DFT results

Task: estimate the DFT-LDA result for magnesium monoxide (space group P63mc) (remark: doubtful: it includes the strain energy of another functional's geometry).
Answer: E_form -2.97 eV atom⁻¹
As measured, MgO (Fm-3m) has a formation enthalpy of -601 kJ/mol (298 K).